Simulation summary

Within PBEsol, Fe on C's site in 4H-SiC in P63mc (4H polytype, quasi-cubic (k) C site, neutral, Fe relaxed off the site, like an interstitial beside a vacancy) (remark: from a small supercell, whose images affect the defect strongly) is found to have a length of each of the 3 shortest Fe–Si contacts, counting neighbors of Fe and of its unrelaxed position of 2.07 Å, a Fe–Si bond-stretching force constant k (3 closest Si among the neighbours of Fe and of its original site) of 14.6 eV/Å², a d(Fe–C) for the nearest C atom among the neighbours of Fe and of its original site of 2.20 Å, a longitudinal spring constant between iron and its nearest carbon atom among the neighbors of its relaxed and initial positions of 4.1 eV/Å², a d(Fe–C) for the 2nd–3rd closest C neighboring Fe or its starting site of 2.24 Å and a Fe–C bond-stretching force constant k (2nd–3rd closest C among the neighbours of Fe and of its original site) of 3.1 eV/Å².